V_O + S near the interface of a-Al2O3 on a-InGaZnO4, 0.4 Å into the amorphous Al2O3 from interface 2; TASK (remark: one site in one model; one charge is only metastable; the glass itself may hold the carrier; the defect moves or rebonds away from this site; includes a wider rearrangement of the stack; the same calculation in HSE06 missed its lab check); (+3/+2) charge transition level above the VBM of amorphous InGaZnO4 -0.48 eV